DFT results

Task: estimate the r²SCAN result for TaRhAgCu (F-43m, No. 216) (on the lattice of TaRhCoCu).
Answer: mean nearest-neighbor separation 2.581 Å and mean Ag-site bond distance (CN = 8) 2.581 Å